Computed values

Task: estimate the one-shot HSE06 on r2SCAN+rVV10 orbitals and geometries result for an unsupported 6-cation-layer (100) slab cleaved from ferroelectric o-Hf₀.₅Zr₀.₅O₂ (Pca21) (polar axis c, Hf and Zr in alternate planes, 1×2 cell, bare, doped with 1 Sr for Hf and 1 O vacancy per 51 Å² cell, dopants in the outermost cation layer at the face with the lower vacuum level before doping) (remark: not checked against measurements).
Answer: solution energy (taking up rock-salt SrO and giving off monoclinic HfO2) -0.677 eV per Sr

Q: What does r2SCAN on r2SCAN+rVV10 geometries give for a free-standing (001) film of 6 cation layers cut from polar orthorhombic (Pca21) ZrO2 (polar axis c, 1×2 cell, with 2 × (OH⁻ added on the positive face and H⁺ added on the negative face), doped with 1 Sr for Zr and 1 O vacancy per 53 Å² cell, dopants in the middle layers) (remark: not checked against measurements)?
A: The solution energy (taking up rock-salt SrO and giving off monoclinic ZrO2) is 0.055 eV per Sr.